Computed values

Q: What does PET-OMAD-S (machine-learned potential) give for YScTa2Ir4SbP3 (space group Pm)?
A: The isotropic aggregate V_S is 2.236 km s⁻¹ and the θ_D^el is 283.2 K.